First-principles data

formula	symmetry	case	functional	remark	result
amorphous SiO2 surface bearing 4.1 OH groups per nm²	-	bis(ethylcyclopentadienyl)ruthenium adsorbed on a full inhibitor layer of acetic acid (bound by AcOH + OH* → C2H3O2* + H2O; 3.4 per nm²), 1.45 nm² supercell	r²SCAN+rVV10	not checked against measurements; one patch of a glass that a learned potential made; the slab has a lower form	molecular ΔE_ads (negative for binding) -0.81 eV
Ba-doped polar orthorhombic Hf0.5Zr0.5O2 (Pca2₁) with Ba on 3.12% of cation sites and charge-compensating vacancies on 1.56% of O sites	-	(111) film, in-plane biaxial strain +1%, a single quasi-random Zr16Hf15BaO63 configuration	r²SCAN+rVV10	-	effective coordination number of O 3.3; average bond length l_av of O 2.141 Å
amorphous InGaZnO4 quenched at 3 K/ps	-	Ga atom (neighbours O at 1.79, 1.80 and 1.85 Å; H at 1.68 Å; nearest metal Zn at 2.96 Å; 1.64 Å from the defect) at an O vacancy holding one H (charge +1; as H on metal; the missing O was bonded to 2 In, 1 Ga and 1 Zn; nearest metals Ga at 1.6 Å, Zn at 2.0 Å, In at 2.2 Å, In at 2.6 Å and Zn at 3.3 Å)	DFT-r2SCAN	such values missed their lab check; a learned potential made the glass	C_Q (e²qQ/h) of ⁷¹Ga 21.8 MHz; EFG asymmetry parameter η 0.82
amorphous phase of In-Ga-Zn-O with 4:1:1 cation stoichiometry	-	O vacancy holding one H (charge 0; as H on metal; the missing O was bonded to 2 In, 1 Ga and 1 Zn; nearest metals Zn at 2.0 Å, In at 2.3 Å, In at 2.3 Å, Ga at 2.3 Å and Ga at 3.3 Å)	HSE06 on r²SCAN geometries	not checked against measurements; a learned potential made the glass; it may ionize in a larger cell; this form is never the stable one in HSE06	In, Ga and H hyperfine-induced ESR width (SD of the full spectrum about its centre) 124.8 mT; overall ESR hyperfine broadening from In, Ga and H nuclei (standard deviation σ, single dominant nucleus excluded) 45.9 mT; normalized participation ratio of the spin density (~170-atom cell) 0.055
gas-phase dissociation i-Si4H10⁺ → SiH(SiH3)2 + SiH3⁺	-	-	ωB97M-V//ωB97X-D3(BJ)	not checked against measurements	ΔE_diss(0 K) 2.23 eV
gas-phase reaction Mn(EtCp)2 + HF → Mn(EtCp)F + EtCpH	-	-	PBE0-D3(BJ)	a ground state's spin is unsure	imaginary frequency of the transition state (absolute value) 794 cm-1; d(F-H) of the breaking bond in the transition state 1.127 Å; d(Mn-C) of the breaking bond in the transition state 2.888 Å; internuclear distance of the partially formed C-H bond in the activated complex 1.408 Å; internuclear distance of the partially formed Mn-F bond in the activated complex 1.999 Å
amorphous hydrogenated silicon carbide (a-SiC:H) containing 42 at.% hydrogen (Si40C44H60 model)	-	reaction Si-CH3 + HF → Si-F + CH4 of one molecule with one Si-CH3 bond, at one typical 1.86 Å bond of the attacked SiC4 unit, leaving-group C attached to 3 H and 1 Si, its other bonds at 107°, 113° and 114° to this one	r²SCAN on r²SCAN+rVV10 geometries	the same calculation in r2SCAN+rVV10 missed its lab check on reaction energies; the glass is a bond-switching model	E_products − E_reactants (free molecule and empty glass as reactants, byproduct removed to the gas phase) -1.80 eV
MoO2 bound to the silicon-terminated (10-11) face of hexagonal-phase MoSi2	-	-	detailed balance with unit sticking on r²SCAN+rVV10//rev-vdW-DF2	the same calculation in rev-vdW-DF2 missed its lab check on binding energies	base-10 logarithm of the desorption rate constant in s⁻¹ at 200 °C -46.5; base-10 logarithm of the desorption rate constant in s⁻¹ at 300 °C -35.1; base-10 logarithm of the desorption rate constant in s⁻¹ at 400 °C -27.1
acetic acid adsorbed on bare rutile TiO2(110)	-	molecular adsorption, coverage 0.87 nm⁻²	r²SCAN+rVV10	at best metastable, as a reacted form is lower in r2SCAN+rVV10	energy cost of deforming the surface to its adsorbed geometry 0.50 eV; ΔE_def of the adsorbate 0.33 eV; interaction energy of the deformed adsorbate and surface -2.39 eV; adsorption energy contribution from nonlocal vdW correlation -0.27 eV
clean m-ZrO2 (001) surface	-	etch step HBr(g) → Br (on 2 Zr) + H (on 1 O) (HBr splitting its H-Br bond, starting over Zr and O), 1.07 nm² surface cell	RPBE//r²SCAN+rVV10	not checked against measurements; other bonds change too; the surface is metastable, as it has a lower form	energy of the same dissociation (from the separated reactants to its lowest product found, which may be bonded otherwise than in the equation) -1.66 eV
the transition state in the aqueous oxidation of the Ge-Si bond of GeH2(SiH3)-SiH3 (a cluster model of SiGe) by HOCl	-	3 further explicit waters, etchant at 1 mol/L, one-step oxidation; at this point: Ge-O forms, Si-O forms, Ge-Si breaks, O-Cl breaks and H transfer	ωB97M-V/SMD//B3LYP-D4	-	Wiberg bond order between the central Ge and the leaving Si 0.77; IAO atomic charge at the Ge centre 0.01 e; IAO charge q(Si) of the leaving atom 0.63 e; Wiberg index of the developing Ge···O bond 0.11
*MoOCl4 + *SiH3 → *MoOCl3 + *SiH3Cl on Si-terminated Mo3Si(110)	-	-	rev-vdW-DF2	further bonds break past the saddle	Mo–Cl distance in the transition state, breaking bond 2.83 Å; chlorine-silicon distance in the activated complex (bond being formed) 2.59 Å; transition-state imaginary-mode wavenumber with immobile slab atoms, sign dropped 181 cm-1; total net Bader charge of the adsorbed species in the TS geometry -1.70 e; ZPE correction to E_a,fwd 0.00 eV
In2O3 in the amorphous state	-	In atom (bonded to 5 O and 1 H; to 6 O without the defect; 1.96 Å from the defect) at an O vacancy holding one H (charge -1; as H on metal; the missing O was bonded to 3 In; nearest metals In at 1.4 Å, In at 1.9 Å, In at 2.3 Å, In at 3.1 Å and In at 3.8 Å)	DFT-r2SCAN	such values missed their lab check, which had only other elements; a learned potential made the glass; metals trap two of the electrons, and in HSE06 such forms are almost never as stable as charge +1	C_Q (e²qQ/h) of ¹¹⁵In 293 MHz; EFG asymmetry parameter η 0.38
W-terminated WC-type WC(0001) / fcc Cu(111) junction	-	written bottom/top, 3:4 surface unit cells matched, mismatch strain up to 0.1%, each crystal twisted by 30° from the previous one (close-packed rows)	DFT-r2SCAN	an idealized interface	interlayer spacing (between the lower WC and the upper Cu) 2.27 Å; shortest C–Cu distance across the interface between the lower WC and upper Cu slabs 3.69 Å; shortest W–Cu distance across the interface between the lower WC and upper Cu slabs 2.52 Å
Σ5 (430)/(100)[001] asymmetric tilt grain boundary in bcc W	-	-	r²SCAN + Landauer transport	this method missed its lab check; may not be converged	specific resistance 1.43 fΩ m²; electron reflection coefficient R (mean), (430) side incidence 53.2 %; electron reflection coefficient R (mean), (100) side incidence 56.7 %; Landauer conductance per unit cross-sectional area 0.3835 ×10¹⁵ S/m²
amorphous Al2O3 bearing 7.2 OH groups per square nanometer	-	Cl atom (bonded to Si; accepting an H bond from O) of intact adsorbed SiH2Cl2, 0.90 nm⁻² coverage	r²SCAN on r²SCAN+rVV10 geometries	one small patch, and a learned potential made the glass; the surface is metastable, as it has a lower form; a bond of the surface opens	ground-state Bader charge of Cl -0.76 e; net Bader charge of the core-ionized chlorine atom, core-hole charge included 0.02 e; increase in the adsorbate's Bader electron population with the core hole (an overestimate of the charge transfer) 0.11
a-Si3N4 slab terminated by NH2 (4.3 nm⁻²) and NH (4.3 nm⁻²)	-	reaction N-H* + Hf(MeCp)2Me2 → N-Hf(MeCp)2Me* + CH4 (Hf(MeCp)2Me2 = dimethylbis(methylcyclopentadienyl)hafnium) at a full inhibitor layer of acetylacetone (enol) (bound by Hacac + NH2* → C5H7O2* + NH3; 3.4 per nm²), less one molecule per cell,, A = 1.16 nm², P = 10 Pa	transition-state theory on r²SCAN+rVV10	not checked against measurements; a spectator ligand has slipped on or left its metal; its edge-sharing tetrahedra may be unusually reactive; one patch of a glass that a learned potential made; the slab has a lower form; with estimated vibrations	common logarithm of the rate coefficient for the reverse process (per second) at 250 °C 5.8
amorphous phase of In-Ga-Zn-O with 1:3:6 cation stoichiometry	-	O atom (neighbours Zn at 1.90 Å (which has 4 O), Zn at 1.97 Å (4 O), Zn at 2.00 Å (4 O), Zn at 2.09 Å (5 O); 3.06 Å from the defect) at an O vacancy holding one H (charge -1; as H on metal; the missing O was bonded to 2 Ga and 2 Zn; nearest metals Ga at 1.3 Å, Zn at 1.8 Å, Zn at 2.0 Å, Zn at 3.1 Å and Ga at 3.6 Å)	DFT-r2SCAN	not checked against measurements; a learned potential made the glass; metals trap two of the electrons, and in HSE06 such forms are almost never as stable as charge +1; includes a lasting rearrangement of the glass; without the cell's charged background, about 0.2 eV higher per unit of positive charge; with the core hole its sign may differ	initial-state O 1s binding energy relative to the average for oxygen in the defect-free film -0.06 eV; ΔE_B(O 1s, initial state) with respect to the same site in the defect-free cell 0.80 eV
CH3NH(ads) → CH2NH(ads) + H(ads) on Si-terminated C54-phase TiSi2(111)	-	-	RPBE//rev-vdW-DF2	not checked against measurements	surface reaction energy ΔE, each adsorbate in its own cell 0.50 eV
GaN(0001)–Al2O3 interface structure	-	Al atom (bonded to 4 O at 1.70 to 1.78 Å; 4.8 Å into the amorphous Al2O3 from the interface at the N face (000-1) of GaN) in a stack	HSE06 ΔSCF	atoms' shifts narrowly missed their lab check; one small model of the interface; the glass has partly ordered; the frozen core made Al's shifts 12% off in test molecules	Al 2p binding energy shift relative to the average inside the amorphous Al2O3 -0.59 eV
breaking of the Ge-O bond of GeH3-OH with H3PO4 as the aqueous etchant	-	with 3 extra explicit water molecules and 1 M etchant, via an associative route	r²SCAN-D4/SMD//B3LYP-D4	this method missed its lab check	reactant-complex free energy at 25 °C, referenced to the free reactants 10.1 kJ mol⁻¹; Gibbs energy change at 25 °C on going from the separated reactants to transition state 1 (Ge-O formation accompanied by 2 H transfers) 46.1 kJ mol⁻¹; free energy ΔG of the reaction intermediate referenced to infinitely separated reactants (adduct, 25 °C) 47.8 kJ mol⁻¹; Gibbs free energy of TS2 (Ge–O bond cleavage with H transfer) relative to the separated reactants at 25 °C 43.6 kJ mol⁻¹
O vacancy with added H near the interface of SiO2 on 4H-SiC(11-20)	-	z = 0.6 Å into amorphous SiO2, with z = 0 at interface 1	DFT-r2SCAN	one site in one model; a metastable level in HSE06; the passivant doesn't stay bonded at the defect; the same calculation in HSE06 missed its lab check	Fermi level above the 4H-SiC VBM at which charge states +1 and 0 have equal formation energy 1.09 eV; Fermi level above the 4H-SiC VBM at which charge states 0 and -1 have equal formation energy 1.30 eV
AlRh	Pm-3m	H interstitial	PBEsol + defect scattering theory	not checked against measurements	residual resistivity increase per at.% of defects, dilute limit 6.16 μΩ cm per at.%
RuF5 adsorbed on Ru(0001)	-	-	rev-vdW-DF2	this method missed its lab check on binding energies	G_ads (harmonic), 10 Pa, 200 °C -3.00 eV; G_ads (harmonic), 10 Pa, 300 °C -2.72 eV; G_ads (harmonic), 10 Pa, 400 °C -2.43 eV
amorphous phase of In-Ga-Zn-O with 3:1:2 cation stoichiometry	-	In atom (neighbours O at 2.07, 2.09, 2.09, 2.30 and 2.37 Å; nearest metal Zn at 2.87 Å; 4.83 Å from the defect) at an O vacancy (charge +1; the missing O was bonded to 3 In and 1 Zn; nearest metals Zn at 1.7 Å, In at 2.1 Å, In at 2.4 Å, In at 2.7 Å and In at 3.4 Å)	LAK on r²SCAN geometries	not checked against measurements; a learned potential made the glass; it may ionize in a larger cell; the isotropic part lacks core polarization; this form is never the stable one in HSE06	isotropic ¹¹⁵In HFCC 118 MHz; ¹¹⁵In A-tensor principal value (smallest by absolute value) 117 MHz; ¹¹⁵In hyperfine interaction along the principal axis of second-strongest coupling 117 MHz; largest-magnitude principal value of the ¹¹⁵In hyperfine tensor 120 MHz
an adlayer of N(CH3)2 on Si-terminated TaSi2(10-12)	-	1.53 nm² cell	optB88-vdW//rev-vdW-DF2	not checked against measurements; the surface itself rearranges; a forced packing, past saturation; may be far too high, as forms that rebuild the surface were set aside	average formation energy per adsorbate at a coverage of 7.9 nm⁻², relative to gas-phase CH4, NH3 and H2 2.48 eV
rock salt MgO	-	P on the O site, overall spin moment 1 μB when the defect charge is +2, 2 μB when it is +1	DFT-r2SCAN	one charge is never the lowest (negative U); a lower electronic state was found; such energies were too low in their lab check	vertical transition energy for radiative electron capture, initial charge state +2 1.59 eV; E_abs for hole photoemission to the valence band from q = +2 (vertical) 4.10 eV
Ge(110), with one H on each top Ge atom	-	etch step (*Ge)(*GeH)2GeF + HF(g) → (*Ge)(*GeH)GeF2 + *GeH2 (HF breaking the Ge-Ge chain bond), 1.36 nm² cell	r²SCAN+rVV10	not checked against measurements	E_ads of the reactant (negative if bound) -0.45 eV; ΔE (separated reactants → product) 0.36 eV
β-Ga2O3	C2/m	Cd on Ga's site, on the 4i site with 6 O neighbours at a mean 2.00 Å	DD-RSH-CAM	may be too shallow; this method missed its lab check on levels	zero-phonon transition energy for electron capture by the q = 0 defect 3.61 eV; E_rel (e⁻ capture at q = 0) 1.37 eV; average phonon energy ⟨ħω⟩ for electron trapping at a defect of charge 0 51 meV; Huang–Rhys factor (lower bound) for electron capture in the 0 charge state 26.9; classical barrier height E_b for radiationless electron capture at defect charge 0 0.91 eV; emission peak energy for radiative electron capture in charge state 0 2.24 eV
Ge vacancy near the SiO2/Si0.75Ge0.25(001) interface (Si0.75Ge0.25 strained to Si)	-	2.1 Å into the Si0.75Ge0.25 from interface 1, at a site bonded to 1 Ge + 3 Si, Fermi level at the VBM of Si0.75Ge0.25, against Ge	HISS	one site in one model; not checked against measurements	defect formation energy in charge state +1 2.27 eV; defect formation energy in charge state -2 4.41 eV
single Ga atom on unsupported single-vacancy (SV) graphene, one C removed and the 3 vacancy-edge atoms exchanged for N	-	-	HSE06+rVV10 on r²SCAN+rVV10 geometries	the same calculation in r2SCAN+rVV10 missed its lab check	E_bind at the most favourable binding site, free-atom reference, positive when bound 4.47 eV; transition-state energy for penetration relative to the free atom -1.56 eV; lowest-energy-site energy with respect to an adatom on the pristine monolayer -3.47 eV; energy at the through-sheet saddle point with respect to an adatom on the defect-free sheet -0.56 eV
gas-phase ion-pair formation e⁻ + Si(OMe)3(OEt) → Si(OMe)2(OEt)⁺ + OCH3⁻ + e⁻	-	-	B2GP-PLYP-D3(BJ)//ωB97X-D3(BJ)	not checked against measurements	E_th (thermochemical, 0 K) 9.70 eV